Calculated properties

[r2SCAN] CaB₂C₆ [Cmmm]: theoretical density = 2.15 g/cm³, decomposition energy (negative if stable) = 16 meV atom⁻¹, E_coh = 6.91 eV atom⁻¹, N(EF) = 0.005 per eV per atom